DFT results

With PBE, we obtain for rhombohedral TiIn₃O₆ [No. 146] a V/N of 12.7 Å³ per atom.
With PBEsol, we obtain for rhombohedral CdSnPAs [No. 160] a lattice parameter along the a axis of 4.240 Å, a lattice parameter c of 20.56 Å, a ρ of 5.245 g/cm³, a mean distance to the closest neighbouring atom of 2.561 Å and a min. internuclear distance of 2.550 Å.
With HSE06@PBE, we obtain for the (010) monoclinic KAgO₂ surface [No. 14] (7.4 Å thick layer) a calculated E_g (direct) of 1.590 eV.
Calculations on a two-dimensional crystal of trigonal HfSSe [No. 156] (3L) with PBE yield an ionization potential of 5.69 eV.